Computed values

According to r2SCAN, trigonal barium magnesium tantalum oxide (Ba₃MgTa₂O₉) [P3̄m1] has an elongation of the Wulff polyhedron of 1, a flatness of the equilibrium crystal shape of 1.23, an area fraction of the dominant facet family in the Wulff shape of 51 %, a Wulff-averaged surface energy of 1.13 J/m^2, a formation energy ΔE_f for a 5 nm crystallite of -3.187 eV per atom and a sphericity of the Wulff shape of 0.94. At the r2SCAN level, trigonal Ba₅Cr₅O₁₄ [P3̄m1] shows a mass density of 5.71 g/cm³, an E_hull (compound itself excluded from the hull) of -11 meV per atom and an E_coh of 5.52 eV per atom. According to r2SCAN, the (10-10) surface of Ni5CuSi3 [P63/mcm] (no spin) has a work function Φ of 5.06 eV. According to r2SCAN+rVV10, Ag3PbSe4 [I-42m] has a net magnetization of 0.00 μB/atom. According to r2SCAN, rhombohedral Sr₂Au₆Ga₃ [R3̄c] has a mass density of 11.42 g/cm³, an E_hull (compound itself excluded from the hull) of -26 meV per atom, an E_coh of 3.57 eV per atom and a density of states at the Fermi level of 0.28 per eV per atom. According to r2SCAN, tetragonal Ni₃RhAl₄ [P4/mmm] has a mass density of 6.62 g/cm³, an E_hull (compound itself excluded from the hull) of 12 meV per atom, an E_coh of 5.01 eV per atom and a density of states at the Fermi level of 0.33 per eV per atom. At the r2SCAN level, a neutral vacancy on the O sublattice in triclinic Lu₄Zr₃O₁₂ [P1̄] (O-rich regime) shows an E_form of 6.67 eV. At the QSGW level, monoclinic tetrafluorobenzoquinone (C₆O₂F₄) [P2₁/c] shows a calculated E_g of 5.68 eV. At the r2SCAN+rVV10 level, hexagonal CaY₃ [P6̄m2] shows a mass density of 3.65 g/cm³, an E_hull (compound itself excluded from the hull) of 40 meV per atom, an E_coh of 3.77 eV per atom and a density of states at the Fermi level of 0.73 per eV per atom. At the r2SCAN+U level, a neutral vacancy on the O sublattice in hexagonal Ba₃CoSb₂O₉ [P6₃/mmc] shows a change in net magnetic moment per vacancy of 0.00 μB. According to r2SCAN, hexagonal Mn₆GaGe [P6̄m2] has a mass density of 7.09 g/cm³, an E_hull (compound itself excluded from the hull) of 31 meV per atom, an E_coh of 3.39 eV per atom and a density of states at the Fermi level of 0.63 per eV per atom. At the r2SCAN+rVV10 level, monoclinic potassium tetrafluoropalladate(II) (K₂PdF₄) [C2/m] shows a K_0 of 35 GPa. According to r2SCAN, Si2Se [Pmmn] has a mass density of 3.26 g/cm³, an E_hull (compound itself excluded from the hull) of 169 meV per atom and an E_coh of 4.05 eV per atom. According to r2SCAN+rVV10, tetragonal CaZnGa₃ [I4̄m2] has a formation energy per atom of -0.44 eV per atom. At the PBEsol level, tetragonal AgHg₂InTe₄ [I4̄2m] shows a mass density of 6.98 g/cm³, an E_hull (compound itself excluded from the hull) of 0 meV per atom and a density of states at the Fermi level of 0.00 per eV per atom. According to r2SCANh, Be8Cd7PbSn16P32 [P-4] has a cell volume per atom of 22.6 Å³/atom. At the r2SCAN level, Au2TiAl [Fm-3m] shows a formation energy per atom of -0.46 eV per atom. At the r2SCAN+rVV10 level, hexagonal YNi₂Ga [P6₃/mmc] shows a cell volume per atom of 16.1 Å³/atom. According to r2SCAN+rVV10, matlockite-type barium fluoride iodide [P4/nmm] has a K_0 of 35 GPa. Experiment gives it a bulk modulus of 47 GPa. At the r2SCAN level, Y3Ga3Si [Imm2] shows a K_0 of 81 GPa. According to r2SCAN, triclinic Tm₇Ta₈MnC₁₆ [P1̄] (ISPIN = 1) has a mass density of 12.05 g/cm³ and a density of states at the Fermi level of 0.438 per eV per atom. At the HSE06 level, ZnTe [F-43m] shows a p-type Fermi surface complexity factor calculated with the HSE06 hybrid functional of 2.0, a hole mass m_h along the lowest-mass direction with the HSE06 hybrid functional of 0.47 m_0, a HSE06 hole effective mass along the heaviest direction of 0.47 m_0, a minimum same-k energy spacing between the topmost valence band and the next near the valence band maximum in HSE06 of 0.00 eV, an assured valence-band Fermi surface complexity factor N_v*K* from HSE06 of 2.0 and an assured DOS mass m_d* for holes from HSE06 of 0.73 m_0. According to r2SCAN, BaSrCuSi [R3m] has a net magnetization of 0.00 μB/atom. At the the study of doping limits (r2SCAN, against HSE06's band edges) level, monoclinic Mg₂TeO₅ [C2/c] shows an E_F − E_V at the p-type doping limit of 1.37 eV. According to r2SCAN, monoclinic CuRhS₄ [P2₁/c] has a net magnetization of 0.00 μB/atom. According to r2SCAN, tetragonal Ca₂Cu₄GaSi₃ [P4mm] has a net magnetization of 0.00 μB/atom. At the LDA against the same mixture relaxed again level, Ta5Al3C [P63/mcm] (compare: mixture) shows a ΔE_LDA vs. competing-phase mixture of 40 meV per atom. At the r2SCAN+rVV10 level, tetragonal Ti₂WIn [P4/mmm] shows a net magnetization of 0.00 μB/atom. At the r2SCAN level, cubic Zr₃Au [Pm3̄m] shows a net magnetization of 0.00 μB/atom. According to r2SCAN+rVV10, with faces that a learned potential relaxed and DFT didn't, hexagonal LaMgHg [P6̄2m] has a formation energy of a 5 nm nanoparticle from MLIP-relaxed slabs (no DFT relaxation) of -0.269 eV per atom. According to r2SCAN+rVV10, a (101̄)-oriented monoclinic La₄GeAsTe₂ surface [P2/m] has an E_surf of 0.72 J/m^2. At the r2SCAN+rVV10 level, rhombohedral HgCd₄Se₅ [R3m] shows a net magnetization of 0.00 μB/atom.